Computed values

With PBE, we obtain for TiNbO$_4$ (#113) an elastic constant C44 of 94.06 GPa and a largest spin moment on one atom of 0.217 μB. Calculations on Sn$_5$Si$_2$Ge (#121) with PBEsol yield a density of states within about 0.4 eV of the Fermi level of 0.059 states/eV per atom and an energy of mixing from SiGe3 and Sn3Si in the P-4m2 structure of 8.180 meV/atom. Calculations on the (010) surface of Ru2P (Pnma) (7.7 Å film) with PET-OMAD-S (machine-learned potential) yield a surface energy of 2.38 J/m2. Calculations on the (101) surface of Cu2TlS2 (I4/mmm) (7.1 Å film) with PBEsol yield a mean distance to the nearest neighbour of 2.406 Å, a distance between the film's outermost nuclei of 6.233 Å and a shortest distance between two atoms of 2.178 Å. With PBE, we obtain for a (10$\bar{1}$0)-oriented surface of NbMnGe (#189) (5.5-Å-thick slab) a work function of 3.82 eV. Calculations on a (010)-oriented surface of orthorhombic Ni$_2$Ge (3.8-Å-thick slab) with PBEsol yield a surface energy of 1.84 J/m2. With PBE, we obtain for K$_2$TaNbO$_6$ (#160) a static dielectric constant of 49.1. As measured, KTa0.50Nb0.50O3 (alloy) has a static permittivity of 290 (at 12.5 GHz, 350 nm film on R-plane sapphire, resonant cavity). With PBE+D3(BJ), we obtain for an antimony-for-tellurium substitution (Sb$_{\mathrm{Te}}$) in WTiS$_2$Te$_2$ (#187) (1 of 8 replaced) a substitution energy of 0.32 eV. With LDA, we obtain for the (110) surface of LaAlGe (I41md) (7.7 Å film) a density of states within about 0.2 eV of the Fermi level of 0.514 states/eV per atom. Calculations on θ-Fe$_3$C with PBE yield a density of states within about 0.4 eV of the Fermi level of 0.867 states/eV per atom, a spin polarisation near the Fermi level of -16.17 % and a largest spin moment on one atom of 1.856 μB. Calculations on In$_2$Ga$_4$AsP$_5$ (#8) with SevenNet-l3i5 (machine-learned potential) yield a formation energy of -0.33 eV/atom. With PBE, we obtain for a (110)-oriented surface of Mn$_2$IrAu (#123) (7.9-Å-thick slab) (remark: not the ground state) a density of states within about 0.2 eV of the Fermi level of 0.988 states/eV per atom, a spin polarisation near the Fermi level of 13.33 % and a largest spin moment on one atom of 4.189 μB. With PBE, we obtain for a freestanding sheet of AgP$_2$VSe$_6$ (#5) (N = 2 layers) a net magnetic moment of 0.20 μB/atom. Calculations on In2NAs (P3m1) with r²SCAN yield a density of states within about 0.2 eV of the Fermi level of 0.152 states/eV per atom and a mean Fermi velocity of 3.624 10⁵ m/s. With HSE06@PBE, we obtain for the (11-20) surface of alpha-NaFeO2-type SrHfN2 (R-3m) (6.6 Å film) an electron affinity of 1.47 eV. Calculations on the (100) face of BeZnSnGeP4 (I-4, No. 82) (t_film = 13.5 Å) with revPBE (remark: doubtful: it includes the strain energy of another functional's geometry) yield a surface energy of 0.92 J/m2. Calculations on a (100)-oriented surface of HgGeSe$_2$ (#31) (5.9-Å-thick slab) with PBEsol yield a surface energy of 0.43 J/m2. With BLYP, we obtain for a freestanding sheet of Bi$_4$Sb$_2$S$_9$ a theoretical band gap of 0.81 eV. Calculations on a (100)-oriented surface of BaMgSi (#129) (9.2-Å-thick slab) with r²SCAN yield an electron affinity of 2.36 eV. Calculations on a freestanding sheet of Tl$_2$O (#166) (N = 4 layers) with r²SCAN+rVV10 yield a mean electron effective mass of 0.33 m_e. With rev-vdW-DF2, we obtain for TlAlSe$_2$ (#140) a formation energy of -0.79 eV/atom. Calculations on InBP$_2$ (#160) with WC (remark: doubtful) yield a density of states within about 0.2 eV of the Fermi level of 0.081 states/eV per atom. Calculations on As substituting for Si (next to 3 Ge and 1 Si) in GeSi2 (P3m1) (1 in 16) with MS2 (remark: doubtful: it includes the strain energy of another functional's geometry) yield a substitution energy of 0.51 eV. With LAK, we obtain for TaNb$_5$As$_3$P$_3$ (#8) (remark: doubtful: it includes the strain energy of another functional's geometry) a formation energy of -0.83 eV/atom.